optB86b-vdW gives PdTa2Te6 in C2/m a density of states within about 0.4 eV of the Fermi level of 0.320 states/eV per atom.
r²SCAN+rVV10 predicts that the neutral v_Pd defect (next to 8 Pd and 4 Ti) in Pd6 Sc1 Ti1 in P4/mmm (supercell of 32 atoms) (remark: doubtful) has a density of states within about 0.4 eV of the Fermi level of 0.433 states/eV per atom.
BEEF-vdW gives the Ag_Rh defect in Fe5 Pt2 Rh1 in I4/mmm (1 in every 4 substituted) a density of states within about 0.4 eV of the Fermi level of 1.011 states/eV per atom, a spin polarisation near the Fermi level of -36.25 %, a net spin moment of the cell of 59.07 μB and a largest spin moment on one atom of 2.772 μB.
hybrid DFT (HSE06) predicts that a neutral Ir vacancy in Ta2IrAl3 in P63/mmc (36-atom cell) has a density of states within about 0.4 eV of the Fermi level of 0.440 states/eV per atom.
AM05 predicts that the neutral H_i defect in O1 Sc6 Sn2 in P-3m1 (supercell of 27 atoms) has a density of states within about 0.4 eV of the Fermi level of 1.081 states/eV per atom.
hybrid DFT (HSE06) predicts that Ag1 Al6 in R-3m has a density of states within about 0.4 eV of the Fermi level of 0.290 states/eV per atom.
HISS gives the Si_Cu defect in tetra-auricupride (AuCu) (1 in every 16 substituted) a density of states within about 0.4 eV of the Fermi level of 0.223 states/eV per atom.
optB88-vdW predicts that the Cd_Mg defect in La1 Mg2 Pd1 in Cmcm (1 in every 12 substituted) has a density of states within about 0.4 eV of the Fermi level of 0.559 states/eV per atom.
DFT (PBEsol) gives the Ti_Hf defect in Ge2 Hf1 Nb1 Ni1 in C2/m (1 in every 6 substituted) a density of states within about 0.4 eV of the Fermi level of 0.517 states/eV per atom.
DFT (PBEsol) predicts that Ga substituting for In in Fe7InN2 in Fm-3m (1 in 4) has a density of states within about 0.4 eV of the Fermi level of 1.109 states/eV per atom, a spin polarisation near the Fermi level of -24.89 %, a net spin moment of the cell of 44.49 μB and a largest spin moment on one atom of 3.032 μB.
hybrid DFT (HSE06) predicts that the neutral Zr_Al defect in Al2 P1 Zr6 in P31m (supercell of 54 atoms) has a density of states within about 0.4 eV of the Fermi level of 0.598 states/eV per atom.
DFT (r2SCAN) gives Ni1 Ta1 Ti2 in P4/mmm a density of states within about 0.4 eV of the Fermi level of 0.919 states/eV per atom.
DFT (r2SCAN) predicts that Bi1 Cr2 O8 W1 in Cmmm has a density of states within about 0.4 eV of the Fermi level of 0.263 states/eV per atom, a spin polarisation near the Fermi level of 71.90 % and a largest spin moment on one atom of 2.639 μB.
DFT-LDA predicts that the Au_Ru defect in Co1 Ir1 Ru1 in I4mm (1 in every 9 substituted) has a density of states within about 0.4 eV of the Fermi level of 1.353 states/eV per atom, a spin polarisation near the Fermi level of -1.88 %, a net spin moment of the cell of 7.394 μB and a largest spin moment on one atom of 0.827 μB.
LAK gives Sc4P3S in Cmmm a density of states within about 0.4 eV of the Fermi level of 0.231 states/eV per atom.
r²SCAN+rVV10 gives the neutral v_Mn defect in Mn1 Te4 Ti1 in P-3m1 (supercell of 24 atoms) a density of states within about 0.4 eV of the Fermi level of 0.510 states/eV per atom, a spin polarisation near the Fermi level of 16.34 %, a net spin moment of the cell of 6.548 μB and a largest spin moment on one atom of 3.384 μB.
DFT (r2SCAN) gives a neutral Sc-on-Ti antisite in ScTiN in Pnma (24-atom cell) a density of states within about 0.4 eV of the Fermi level of 0.721 states/eV per atom.
DFT (PBEsol) predicts that the Cd_Ca defect in Au2 Ca1 Sr2 in P4/mbm (1 in every 6 substituted) has a density of states within about 0.4 eV of the Fermi level of 0.581 states/eV per atom.
DFT (PBEsol) gives the neutral v_Ca defect in Ca1 Ge2 Rh2 in P4/nmm (supercell of 30 atoms) a density of states within about 0.4 eV of the Fermi level of 0.452 states/eV per atom.
DFT (r2SCAN) gives Ag6 Au3 Ni1 Rh2 in Cmmm a density of states within about 0.4 eV of the Fermi level of 0.640 states/eV per atom, a spin polarisation near the Fermi level of -46.50 %, a shear modulus (Hill average) of 32.60 GPa, a Young's modulus (Hill average) of 90.50 GPa, a largest spin moment on one atom of 0.987 μB and an energy of mixing from Ag2NiAu and Ag2RhAu in the P4/mmm structure of 2.911 meV/atom.
DFT (r2SCAN) gives Ag2 Ba1 S1 Se3 V1 in P1 a density of states within about 0.4 eV of the Fermi level of 0.217 states/eV per atom, a spin polarisation near the Fermi level of 82.63 % and a largest spin moment on one atom of 1.169 μB.
HSE06+D3(BJ) gives the neutral v_Se defect (site 4 of 6) in Hf1 Se6 Ta1 Ti1 in P3m1 (supercell of 36 atoms) a density of states within about 0.4 eV of the Fermi level of 0.171 states/eV per atom.
hybrid DFT (HSE06) predicts that a neutral P-on-Au antisite in La2Pd3AuP4 in P-4m2 (40-atom cell) has a density of states within about 0.4 eV of the Fermi level of 0.272 states/eV per atom.
r²SCAN+rVV10 predicts that Ca5 Zn3 in Fmmm has a density of states within about 0.4 eV of the Fermi level of 0.811 states/eV per atom.